Pd2Ca2Sr3 in C2/m
functional: r2SCAN
electric field gradient Vzz at Ca: 1.59 ×10²¹ V/m²
η of the EFG at Ca: 0.19
Ca NQCC (absolute value): 1.57 MHz
highest ν_NQR(Ca): 0.335 MHz
electric field gradient Vzz at Pd: -3.19 ×10²¹ V/m²
η of the EFG at Pd: 0.74

Cu6NaSe4 in R-3m
functional: r2SCAN
electric field gradient Vzz at Na: -0.22 ×10²¹ V/m²
η of the EFG at Na: 0.00
Na NQCC (absolute value): 0.559 MHz
highest ν_NQR(Na): 0.280 MHz

Ga2Ca3As4 in Pnnm
functional: r2SCAN
electric field gradient Vzz at Ga: -2.43 ×10²¹ V/m²
η of the EFG at Ga: 0.60
Ga NQCC (absolute value): 10.1 MHz
highest ν_NQR(Ga): 5.32 MHz

NaBaUO4 in I4mm
functional: r²SCAN+U
electric field gradient Vzz at Na: -1.08 ×10²¹ V/m²
η of the EFG at Na: 0.00
Na NQCC (absolute value): 2.73 MHz
highest ν_NQR(Na): 1.36 MHz
electric field gradient Vzz at Ba: -13.2 ×10²¹ V/m²
η of the EFG at Ba: 0.00

Ca2HfPt4Si3 in P-4m2
functional: r2SCAN
electric field gradient Vzz at Ca: 0.97 ×10²¹ V/m²
η of the EFG at Ca: 0.94
Ca NQCC (absolute value): 0.954 MHz
highest ν_NQR(Ca): 0.185 MHz
electric field gradient Vzz at Hf: 7.11 ×10²¹ V/m²
η of the EFG at Hf: 0.00

C7H14BrNO in P-1
functional: r²SCAN+rVV10
electric field gradient Vzz at O: -19.1 ×10²¹ V/m²
η of the EFG at O: 0.85
O NQCC (absolute value): 11.8 MHz
highest ν_NQR(O): 3.20 MHz
electric field gradient Vzz at N: -2.59 ×10²¹ V/m²
η of the EFG at N: 0.29

ScSiSe3 in R-3
functional: r²SCAN+rVV10
electric field gradient Vzz at Se: 23.1 ×10²¹ V/m²
η of the EFG at Se: 0.03

SnZnY2 in P21/m
functional: r2SCAN
electric field gradient Vzz at Zn: 1.82 ×10²¹ V/m²
η of the EFG at Zn: 0.73
Zn NQCC (absolute value): 5.37 MHz
highest ν_NQR(Zn): 1.48 MHz
electric field gradient Vzz at Sn: 3.04 ×10²¹ V/m²
η of the EFG at Sn: 0.85